Simulation summary

orthorhombic Mo₂RuNb (Imm2, No. 44) by PET-OMAD-S (machine-learned potential) → Voigt–Reuss–Hill shear modulus 84.38 GPa, VRH Young's modulus 227.1 GPa, polycrystalline Poisson's ratio ν (Hill average) 0.345, longitudinal sound speed in the polycrystalline material 5.856 km/s, S-wave velocity of the polycrystalline material 2.846 km/s, Debye temperature derived from elastic moduli 382.9 K
tetragonal ordered MoGe₀.₂Si₀.₈ (P4/mmm, No. 123) by HSE06 (remark: doubtful) → DOS near EF (about ±0.2 eV) 0.855 states/eV per atom